dissociation of PtBr2⁻ into PtBr and Br⁻ in the gas phase; ωB97M-V//ωB97X-D3(BJ) (remark: not checked against measurements); dissociation energy at 0 K 3.20 eV
gas-phase dissociation GeMe(NH2)3⁺ → GeMe(NH2)2⁺ + NH2; ωB97M-V//ωB97X-D3(BJ) (remark: not checked against measurements); dissociation energy at 0 K 1.23 eV